Computed values

| Formula | Symmetry | System | Theory | Remark | Result |
|---|---|---|---|---|---|
| Zr4HfRu | P4/mmm | - | optB88-vdW | - | volume per atom 21.0 Å3/atom |
| hexagonal Y$_2$Zn$_2$Te | No. 187 | - | PET-OMat-S (machine-learned potential) | without LO-TO splitting | maximum zone-center phonon frequency (no LO-TO splitting) 213 cm^-1 |
| orthorhombic Ca$_2$Mg$_2$AsS$_2$Cl | No. 44 | - | r2SCAN | - | harmonic mean of the directional hole effective masses 0.597 m0 |
| hexagonal Sc$_4$O$_2$SbTe | No. 187 | - | SevenNet-0 (machine-learned potential) | - | arithmetic mean of the Voigt and Reuss shear moduli 32.12 GPa; Hill-averaged Young's modulus 86.52 GPa; stiffness matrix element C11 107.5 GPa; stiffness matrix element C12 66.93 GPa; stiffness matrix element C13 87.36 GPa; stiffness matrix element C33 208.8 GPa |
| tetragonal ZrMo$_2$CN$_2$ | No. 107 | - | RPA@r²SCAN | - | ΔE$_f$ -0.59 eV atom⁻¹ |
| orthorhombic SrZn$_2$Al$_2$ | No. 69 | - | MS-B86bl | - | volume per atom 20.8 Å3/atom |
| tetragonal TiGaAl$_2$ | No. 139 | - | PBEsol+DMFT | - | largest local d moment surviving at long times in the paramagnet 0.115 μB; maximum instantaneous local moment of a d shell 1.656 μB; m*/m$_{band}$ 1.129 |
| cubic Cs$_2$SrRuO$_6$ | No. 225 | - | HSE06 | doubtful | harmonic mean of the directional hole effective masses 3.930 m0 |
| BaLuO6I | P312 | - | MACE-MPA-0 (machine-learned potential) | - | ΔE$_f$ -2.18 eV atom⁻¹ |
| orthorhombic Nb$_5$Mo | No. 65 | - | r2SCAN | - | longest Mo bond length in the first coordination shell 2.853 angstrom |
| tetragonal RbLiWO$_4$ | No. 82 | uniaxially strained by -1.2% along [001] | PET-OMAD-S (machine-learned potential) | - | volume per atom 18.4 Å3/atom |
| tetragonal Ba$_2$Cu$_2$CoO$_2$Se$_2$ | No. 139 | - | PET-OMat-S (machine-learned potential) | without LO-TO splitting | maximum zone-center phonon frequency (no LO-TO splitting) 387 cm^-1 |
| trigonal Sc$_2$HfIr$_2$ | No. 164 | uniaxial ε_[11$\bar{2}$0] = +2.25%, ε$_⊥$ = 0 | HSE06 | - | calculated band gap E$_g$ 0.00 eV |
| tetragonal MgCoGa | No. 107 | - | SevenNet-0 (machine-learned potential) | doubtful: it relaxed to a cell whose proportions differ from the given one's by over 8% | wavenumber of the lowest-lying optical phonon at the Brillouin zone centre (negative if imaginary) 165.4 cm^-1 |
| omega-Fe | P6/mmm | - | PET-OMat-S (machine-learned potential) | without LO-TO splitting | maximum zone-center phonon frequency (no LO-TO splitting) 293 cm^-1 |
| tetragonal Ti$_3$ReNi$_2$ | No. 123 | - | PBEsol | - | wavenumber of the lowest-lying optical phonon at the Brillouin zone centre (negative if imaginary) 100.8 cm^-1 |